Formula  Space group  System  expt.  Functional  Result
NaYSe2  P2/m  -  -  DFT (r2SCAN)  crystal density 4.43 g/cm3; formation energy ΔEcp relative to the most competing phases 31 meV/atom; E_coh 4.53 eV/atom
CrSiS3  R-3  -  -  DFT-PBE  crystal density 2.66 g/cm3; formation energy ΔEcp relative to the most competing phases 58 meV/atom; E_coh 4.20 eV/atom
VCl3 (vanadium(III) chloride)  P6_3/mcm  -  VCl3 (R-3): density = 2.87 g/cm³ (X-ray density), cohesive energy = 3.76 eV per atom (heats of formation)  r²SCAN+rVV10  crystal density 2.77 g/cm3; formation energy ΔEcp relative to the most competing phases 38 meV/atom; E_coh 3.88 eV/atom
Pr2Lu4O9  Cm  -  -  DFT-PBEsol  crystal density 9.04 g/cm3
CsFe2OCl5  P4/mmm  -  -  r²SCAN+U+rVV10  crystal density 3.48 g/cm3; formation energy ΔEcp relative to the most competing phases 144 meV/atom
HgAu2(CN)4  C222  -  -  r²SCAN+rVV10  crystal density 6.11 g/cm3; formation energy ΔEcp relative to the most competing phases 536 meV/atom; E_coh 4.79 eV/atom
TaSiCl8  Pm  -  -  r²SCAN+rVV10  crystal density 3.06 g/cm3; formation energy ΔEcp relative to the most competing phases 12 meV/atom; E_coh 3.92 eV/atom
Na3PtSb  P2_13  -  -  DFT (r2SCAN)  crystal density 5.82 g/cm3; formation energy ΔEcp relative to the most competing phases 178 meV/atom; E_coh 2.66 eV/atom; DOS(EF) 0.19 per eV per atom
RbTlNi4S4  P4/mmm  -  -  r²SCAN+rVV10  crystal density 5.94 g/cm3; formation energy ΔEcp relative to the most competing phases 56 meV/atom; E_coh 4.08 eV/atom; DOS(EF) 0.54 per eV per atom
WCoP2  P6_3/mmc  -  -  DFT-PBE  crystal density 9.53 g/cm3; formation energy ΔEcp relative to the most competing phases -27 meV/atom; E_coh 5.63 eV/atom; DOS(EF) 0.51 per eV per atom
MgCu2Al  Fm-3m  -  -  DFT-PBE  crystal density 5.19 g/cm3; formation energy ΔEcp relative to the most competing phases 37 meV/atom; E_coh 3.18 eV/atom; DOS(EF) 0.24 per eV per atom
C8P2O5  R32  -  -  r²SCAN+rVV10  crystal density 1.91 g/cm3; formation energy ΔEcp relative to the most competing phases 95 meV/atom; E_coh 6.45 eV/atom; DOS(EF) 0.02 per eV per atom
Ca5SnSb2  Pnma  no spin  -  r²SCAN+rVV10  crystal density 3.67 g/cm3; E_coh 3.55 eV/atom
claudetite (arsenic trioxide)  P2_1/c  -  density = 4020 kg/m³ (monoclinic (claudetite II)), cohesive energy = 4.1007 eV per atom (claudetite, 0 K)  r²SCAN+rVV10  crystal density 4.29 g/cm3; formation energy ΔEcp relative to the most competing phases -126 meV/atom; E_coh 4.23 eV/atom
TaI4Br  C2/m  -  -  r²SCAN+D4  crystal density 5.45 g/cm3; formation energy ΔEcp relative to the most competing phases 11 meV/atom
ZnAlCrO4  Imma  -  -  r²SCAN+U  crystal density 5.01 g/cm3; formation energy ΔEcp relative to the most competing phases 2 meV/atom
Mn2OCl2  Fddd  -  -  r²SCAN+U+rVV10  crystal density 3.65 g/cm3; formation energy ΔEcp relative to the most competing phases 61 meV/atom
HfZrO2S2  P4mm  -  -  r²SCAN+rVV10  crystal density 7.48 g/cm3; formation energy ΔEcp relative to the most competing phases 20 meV/atom; E_coh 6.92 eV/atom
Y2AlSi2  Immm  -  -  DFT (r2SCAN)  crystal density 4.26 g/cm3; formation energy ΔEcp relative to the most competing phases -14 meV/atom; E_coh 5.01 eV/atom; DOS(EF) 0.46 per eV per atom
NbMn6Ga2Ge4  P6/mmm  -  -  DFT-PBE  crystal density 7.75 g/cm3; formation energy ΔEcp relative to the most competing phases 18 meV/atom; E_coh 4.07 eV/atom; DOS(EF) 0.43 per eV per atom
CrRuCl6  R-3  -  -  r²SCAN+U  crystal density 3.25 g/cm3; formation energy ΔEcp relative to the most competing phases 0 meV/atom; DOS(EF) 0.16 per eV per atom
CaNiF5  P-1  -  -  r²SCAN+U  crystal density 3.38 g/cm3; formation energy ΔEcp relative to the most competing phases -3 meV/atom
K3Nb(O2)4 (potassium tetraperoxoniobate)  I-42m  -  -  DFT (r2SCAN)  crystal density 3.12 g/cm3; formation energy ΔEcp relative to the most competing phases 95 meV/atom; E_coh 4.18 eV/atom
V2WI12  P-31m  -  -  r²SCAN+rVV10  crystal density 5.62 g/cm3; formation energy ΔEcp relative to the most competing phases 5 meV/atom; E_coh 2.80 eV/atom